Task: estimate the r2SCAN result for NdZn11 intermetallic (I41/amd, tetragonal).
Answer: stiffness coefficient c11 176 GPa, stiffness coefficient c12 58.1 GPa, stiffness coefficient c13 49.2 GPa, stiffness coefficient c33 189 GPa, stiffness coefficient c44 53.9 GPa and stiffness coefficient c66 54.4 GPa